With DFT-r2SCAN, we obtain for rubidium platinocyanide (Rb2Pt(CN)4) [Imma] a mass density of 3.36 g/cc, an E_hull (compound itself excluded from the hull) of -7 meV per atom and an atomization energy per atom of 5.43 eV atom⁻¹.
With DFT-HSE06, we obtain for Ni3(PO4)(P2O7) [P2_1/c] (remark: the magnetic order is undecided) a maximum on-site magnetic moment of 1.73 Bohr magnetons, a saturation magnetic polarisation Js of 0.00 T and a magnetic energy difference ΔE = E_other − EFM (lowest-energy other order) of -1 meV per magnetic atom.
With r2SCAN+rVV10, we obtain for Cd3Se2S [Cmc2_1] a mass density of 5.36 g/cc, an E_hull (compound itself excluded from the hull) of 2 meV per atom and an atomization energy per atom of 2.82 eV atom⁻¹.
Calculations on Si2Te [Cmcm] with Boltzmann equation in r2SCAN+D4 yield a coherence fraction κC/(κP + κC) at 300 K from r2SCAN BTE calculations of 0.34 % and a mean relative phonon linewidth at 300 K (dispersion-corrected r2SCAN) of 0.8 %.